Computed values

formula, space group, system, theory, remark, result
clean Ru(0001) surface, -, "C atom (bonded to O and Co, and to 3 Ru of the surface; one of 4 alike) of intact adsorbed dicobalt hexacarbonyl tert-butylacetylene, surface coverage 0.63 nm⁻²", PBEsol ΔSCF on r²SCAN+rVV10 geometries, "its lab check passed, but had no case like this; partly dissociated, with a bond stretched by over 18%", "C 1s core-level binding energy (CLBE, Fermi-level reference, aligned to one measured peak) 285.46 eV"
"ScF₃(100), fivefold site", -, "reaction Sc* + 3 F* + CH3SH(g) → Sc vacancy + ScF2(SCH3)(g) + HF(g) at a top Sc atom (originally bonded to 5 F), cell area 1.62 nm²", r²SCAN+rVV10, this method missed its lab check on which materials etch; includes a rearrangement of the surface; the vacancy's form may be peculiar to r2SCAN+rVV10, overall energy of reaction per atom etched 6.33 eV
Cu substituting for Ni at the coincidence interface of NiAl(110) with Si-terminated 3C-SiC(111), -, "one solute atom per 1.16 nm², matched at 10:14 surface cells, rotated by 10.9°, SiC strained by 1.4% and -0.6%", RPBE, "not checked against measurements; an idealized interface, with no sites tried inside the SiC", "lowest segregation energy, referenced to a substitutional site in bulk NiAl (negative values favour segregation) -0.24 eV"
"Te-doped InN (P63mc, 2.78% of N sites substituted, 8.9×10²⁰ cm⁻³)", -, "neutral dopants in a periodic supercell, lattice constants fixed at the undoped r2SCAN values, 3m site symmetry", r²SCAN, not checked against measurements, mean NN distance d_NN of Te 2.672 Å; shortest Te nearest-neighbor distance 2.660 Å; max. Te NN distance 2.709 Å; shift of Te away from its nominal lattice site 0.15 Å; mean NN distance d_NN of the replaced atom (undoped host) 2.163 Å
amorphous GaZnO_x (Ga/Zn = 1/1), -, "O atom (bonded to 2 Ga and 1 Zn at 1.80 to 1.95 Å), quenched structure 3, no defects", HSE06 on r²SCAN geometries, such values missed their lab check; a learned potential made the glass, oxygen-17 quadrupolar coupling C_Q 5.40 MHz
SiH₃SiH₂SiH₂* on Ni/Si-terminated NiSi(111) bearing 1.9 pre-adsorbed 1-dimethylamino-2-propoxide (dmap) ligands per nm², -, "1.54 nm² cell, dmap: 1-dimethylamino-2-propoxide", rev-vdW-DF2, the layer has a lower arrangement that the search missed, minimum Si-Si bond length between adsorbate and surface 2.37 Å; largest Si-H bond length inside the adsorbate 1.51 Å; intra-adsorbate Si–Si bond length 2.35 Å
dissociation of adsorbed AlCl₂I into AlCl₂* and I* on Al-terminated ZrAl₃(110) (D0₂₃ structure), -, -, optB88-vdW//rev-vdW-DF2, this method puts whole depositions too far uphill, "reaction energy relative to isolated adsorbed species, without coadsorbate interactions -0.12 eV"
pristine (001) facet of C54-type TiSi₂, -, "Si atom (bonded to H, and to 2 Si and 2 Ti of the surface) of intact adsorbed SiH3, surface coverage 0.64 nm⁻²", PBEsol ΔSCF on r²SCAN+rVV10 geometries, "its lab check passed, but had no case like this; the thin slab distorts; the surface is metastable, as it has a lower form", "Si 2p3/2 core-level binding energy (CLBE, Fermi-level reference, aligned to one measured peak) 100.08 eV; Si 2p3/2 CLS relative to the substrate component 0.92 eV"
interstitial H near the interface of amorphous HfO2 on monolayer WS2, -, "6.0 Å into the amorphous HfO2 from interface 1, bonded to 1 O at charge +1, bonded to 2 Hf at charge -1", TASK, one site in one model; not converged with the cell's size; its depth differs with its charge; the same calculation in HSE06 missed its lab check, "spacing of the (q/q−1) and (q+1/q) charge transition levels, U_eff = ε(q/q−1) − ε(q+1/q), at q = 0 -3.99 eV"
β-Ga₂O₃, "C2/m, No. 12", "phosphorus atom occupying an oxygen lattice site, at the O site with 3 Ga neighbors (average distance 1.91 Å), spin moment 0 μB in the +1 charge state and 1 μB in the 0 charge state, with the +1 charge state in a metastable structure", HSE, a lower electronic state was found; one charge is never the lowest (negative U); one vibration describes it poorly; the host also self-traps holes; such values missed their lab check, FWHM at 0 K of the luminescence from hole capture by a centre of charge 0 0.39 eV
rutile SnO2, P42/mnm, "Zr on Sn's site, in its lowest form at each charge", DD-r²SCAN, not checked against measurements, "Ω_rel at q = 0 2.9 Å^3; biaxial strain coefficient of the formation energy, (001) plane, tensile strain positive, charge state q = 0 -43 meV/%; strain derivative of the defect formation energy under uniaxial tension along [100], charge state 0 -9 meV/%"
"Zn–O cleavage by HF(aq) in Zn(OH)(H₂O)₂–OIn(OH)₂(H₂O) (In, Ga, Zn or Sn oxide model cluster, e.g. for IGZO or ITO)", -, "3 additional explicit H₂O, etchant at 1 mol L⁻¹, path starting with binding of the new group at the metal center", ωB97M-V/SMD//B3LYP-D4, "this method missed its lab check; includes the metal's uptake of water; the metal may hold too few waters; forms with a further bridge, which can be much lower, were left out", electronic energy ΔE of the prereaction complex referenced to the free reactants -111.7 kJ mol⁻¹; electronic energy of the second transition state relative to the separated reactants (Zn-O forms and Zn-O breaks) -75.8 kJ/mol
ordered Hf₀.₅Zr₀.₅O₂, "Pc, No. 7", "native oxygen interstitial, polar orthorhombic phase, Hf and Zr in alternate (001) planes, charge -2, C1 symmetry, local vibrational mode: the only one", r²SCAN, "its lab check passed, but had no case like this; may lie within the host's longitudinal optical band", harmonic wavenumber shift Δν on substituting ¹⁸O for ¹⁶O at the defect's oxygen site -3.7 cm⁻¹
forward step Co(CH₃N(CH₂)CH₂CH₂N(CH₃)CH₃)* → Co* + CH₃N(CH₂)CH₂CH₂N(CH₃)CH₃* on the mixed Co/Si-terminated CoSi₂(110) surface, -, -, rev-vdW-DF2, an earlier saddle may be higher, "Co-C bond length in the transition state (breaking bond) 2.43 Å; rigid-slab imaginary frequency at the first-order saddle point, given as a positive number 86 cm⁻¹; net QTAIM charge on the adsorbate in the transition state -0.23 e; zero-point energy contribution to the forward activation barrier -0.04 eV"
a-In–Ga–Zn–O with cation ratio In:Ga:Zn = 5:1:3, -, metal atom (of those within 4 Å) whose 1s level changes most at an O vacancy (charge +2), LAK on r²SCAN geometries, such values missed their lab check; a learned potential made the glass; most sites include a lasting rearrangement of the glass, "mean absolute ⁶⁷Zn quadrupolar coupling constant C_Q over 13 sites where that atom is Zn 37.6 MHz; ⁶⁷Zn C_Q magnitude (min of 13 Zn sites) 13.5 MHz; ⁶⁷Zn NMR quadrupolar coupling magnitude abs(C_Q), highest of 13 Zn sites 57.2 MHz; 1σ variation over 13 Zn sites in the unsigned ⁶⁷Zn NMR quadrupolar coupling C_Q 16.1 MHz; average of abs(C_Q) for zinc-67 over the 6 sites where it is bound to 3 O 51.6 MHz; average of abs(C_Q) for zinc-67 over the 6 sites where it is bound to 4 O 26.0 MHz"
amorphous InZnO_x (In/Zn = 1/2), -, "O atom (bonded to 1 In and 3 Zn; 3.04 Å from the defect) at interstitial H (charge -1; as a hydroxyl; nearest metals Zn at 2.3 Å, Zn at 2.5 Å, In at 2.6 Å, In at 2.6 Å and In at 2.8 Å)", LAK on r²SCAN geometries, "such values missed their lab check; a learned potential made the glass; it may ionize in a larger cell; metals trap two of the electrons, and in HSE06 such forms are almost never as stable as charge +1; includes a lasting rearrangement of the glass", oxygen-17 quadrupolar coupling C_Q -1.90 MHz
"Si-Si back-bond oxidation of edge SiHF-Si on an H-saturated Si10 cluster mimicking a (100) silicon face, by H₂O₂ and F⁻ in water", -, "extra explicit H2O: 3, etchant: 1 M and preassociated, oxidation: multistep", ωB97M-V/SMD//B3LYP-D4, "this method missed its lab check; B3LYP-D4 and ωB97M-V disagree, so the saddle may be misplaced", "gas-phase electronic energy component of the Gibbs free energy of activation at 25 °C 74.5 kJ mol⁻¹; continuum solvation correction ΔΔG_solv to the free-energy barrier at 25 °C 6.7 kJ mol⁻¹; ZPE contribution to ΔG‡ at 25 °C -11.2 kJ mol⁻¹; thermal enthalpy contribution to ΔG‡ at 25 °C -0.9 kJ mol⁻¹; ΔG‡ − ΔH‡ at 25 °C (entropic term, −TΔS‡) 0.8 kJ mol⁻¹"
Al₂O₃ on (001) silicon, -, Si atom (bonded to 1 O at 1.81 Å and 2 Si at 2.33 Å; 0.0 Å from the defect's centre; 0.6 Å into the Si from the interface) at a Si dangling bond (backed by two Si and one O) (charge -1; 0.6 Å into the Si from the interface) in a stack, HSE06 ΔSCF, atoms' shifts narrowly missed their lab check; one small model of the interface; the frozen core made Si's shifts 12% too large in test molecules, BE(Si 2p) − mean BE(Si 2p inside defect-free Si) -0.14 eV
glassy In₂O₃, -, "O atom (bonded to 4 In; 3.45 Å from the defect) at an O vacancy with one H 3.3 Å away (charge -1; as H on metal; the missing O was bonded to 3 In; the metals nearest to the vacant site are In at 1.4 Å, In at 1.9 Å, In at 2.3 Å, In at 3.1 Å and In at 3.8 Å)", r²SCAN, "such values missed their lab check; a learned potential made the glass; metals trap two of the electrons, and in HSE06 such forms are almost never as stable as charge +1", oxygen-17 quadrupolar coupling C_Q 3.67 MHz; η (EFG) 0.60
(101)-oriented alpha-cristobalite SiO₂ with 4.9 Q3 Si-OH surface sites per nm², -, "band of the antisymmetric C-H stretch of CH3 bonded to C (4 modes per cell) at the reacting site after the step O-HfCl3* + iPrOH → O-HfCl2(OiPr)* + HCl (earlier: HfCl4 binds at O-H and loses Cl as HCl), simulation cell of 1.6 nm²", GGA-PBEsol, another conformer than in r2SCAN+rVV10; the product may have lower forms, d_avg of the bonds involved in the stretching mode 1.103 Å
wurtzite AlN, P63mc, "C on N's site next to a vacancy of N, charge +1, Cs symmetry", r²SCAN, -, mean C–Al distance (defect C to 3 Al neighbours) 1.886 Å; net spin magnetic moment 1 μB
wurtzite GaN, -, "manganese–vacancy defect pair (Mn_Ga–V_N), charge 0, spin 5/2, about Cs symmetry, nucleus: Mn with 3 N at 2.06 Å, part of the defect and with the most spin", HSE, "transition-metal guests' couplings missed their lab check; the orbital term is left out, and may be large", isotropic hyperfine constant a of ⁵⁵Mn -84.0 MHz; ⁵⁵Mn dipolar HFC constant (A∥ − A_iso)/2 -4.67 MHz
"hydroxylated monoclinic ZrO2(001), with 7.5 bridging OH per nm²", -, "recoil ejection of OH from the surface, kick along the outward normal to the group OH as a whole, which has 2 O-Zr bonds to the surface and whose O lies 0.48 Å below the highest atom, 1.07 nm² cell at 0 K, one trajectory after a recoil of 7.275 eV", r²SCAN molecular dynamics, -, restoring force on the OH group at t = 6.06 fs 2.88 eV/Å; restoring force on the OH group at t = 12.74 fs 2.88 eV/Å; restoring force on the OH group at t = 20.37 fs 2.15 eV/Å; restoring force on the OH group at t = 27.59 fs 1.64 eV/Å; restoring force on the OH group at t = 38.09 fs 1.15 eV/Å; restoring force on the OH group at t = 49.99 fs 0.72 eV/Å
sapphire (Al₂O₃), -, "yttrium–vacancy defect pair (Y_Al–V_O), μ_tot(q = 0) = 0 μB, μ_tot(q = -1) = 1 μB", HSE, such values missed their lab check, FWHM at 0 K of the luminescence from hole capture by a centre of charge -1 0.67 eV